compound; space group; system; theory; remark; result
PbThI5Br; No. 9; substitutional Ta on the Th site, site fraction 1/4; r2SCAN; doubtful; calculated widest gap near the Fermi level 1.036 eV
In4PdSr; No. 11; substitutional Ca on the Sr site, site fraction 1/4; HSE06; doubtful; density of states within about 0.4 eV of the Fermi level 0.339 states/eV per atom
ScSb3S6; No. 11; substitutional La on the Sc site, site fraction 1/4; r²SCAN+D3(BJ); -; "lattice constant a 11.09 Å; lattice constant b 3.780 Å; lattice constant c 11.51 Å; mean distance from the doped site to its 8 nearest neighbours 2.926 Å; change in volume per atom 2.647 %"
Ti5Sb3; No. 140; -; r2SCAN; -; density of states within about 0.4 eV of the Fermi level 0.915 states/eV per atom
MgS2(110) slab; No. 205; d_slab = 8.6 Å; PBEsol; -; electron affinity 3.46 eV
CaSr3O4; No. 221; substitutional As on the O site (next to 2 Ca and 4 Sr), site fraction 1/16; r²SCAN+D3(BJ)-ATM; -; "net spin moment of the cell 1 μB; largest spin moment on one atom 0.543 μB"
InIrO4(110) slab; No. 109; d_slab = 7.0 Å; r2SCAN; -; density of states within about 0.2 eV of the Fermi level 0.671 states/eV per atom
AgAuYCa; No. 216; -; r²SCAN-L; doubtful: it includes the strain energy of another functional's geometry; formation energy -0.54 eV per atom
FeCuSb(11-20) slab; No. 160; d_slab = 8.1 Å; r2SCAN; -; calculated band gap 0.00 eV
ZrOTe; P4/nmm; sheet, 2 layers; HISS+SOC; -; electron affinity 4.22 eV
LaNiAs2; P4/nmm; (100) surface, 7.9 Å film; mBEEF; -; work function 3.73 eV
K2CsCl3; No. 71; -; PET-MAD-S 1.6 (machine-learned potential); -; lowest optical phonon at the zone centre (negative if imaginary) 55.00 cm⁻¹